compound & symmetry & case & method & result \\
\hline
4H-SiC & P63mc & B on Si's site next to interstitial C, 4H polytype, charge -1, on the Si site with 4 C at 1.88 to 1.89 Å & r²SCAN & Bader charge of Si (mean over 2 atoms 3.1 Å from the defect's centre) 2.75 e; Bader charge of Si (mean over 2 atoms 3.2 Å from the defect's centre) 2.74 e; Bader charge of Si (mean over 2 atoms 3.3 Å from the defect's centre) 2.74 e; Bader charge of C (one atom 3.5 Å from the defect's centre) -2.75 e; Bader charge of C (mean over 2 atoms 4.6 Å from the defect's centre) -2.74 e \\
quartz (SiO2) & P3_221 & (P_Si + Vac_O) complex, charge -1 & r²SCAN & Bader charge of Si (one atom 3.1 Å from the defect's centre) 3.22 e; Bader charge of O (one atom 3.1 Å from the defect's centre) -1.62 e; Bader charge of Si (one atom 3.2 Å from the defect's centre) 3.22 e; Bader charge of Si (one atom 3.5 Å from the defect's centre) 3.21 e; Bader charge of O (one atom 3.5 Å from the defect's centre) -1.62 e; Bader charge of O (mean over 2 atoms 3.6 Å from the defect's centre) -1.62 e \\